According to r2SCAN+SOC, Zr5In3 in P63/mcm has a D(E) averaged from about 0.4 eV below to about 0.4 eV above EF of 0.967 states/eV per atom. At the optB88-vdW level, Br substituting for Se (site 4 of 4) in Pt5SSe4Te5 in P3m1 (1 in 12) shows a D(E) averaged from about 0.4 eV below to about 0.4 eV above EF of 0.394 states/eV per atom. According to optB86b-vdW, Pd2SbTe3 in P-3 has a D(E) averaged from about 0.4 eV below to about 0.4 eV above EF of 0.479 states/eV per atom. At the LDA level, Ag substituting for Cu in PdCuSn4 in Fmmm (1 in 4) shows a D(E) averaged from about 0.4 eV below to about 0.4 eV above EF of 0.406 states/eV per atom.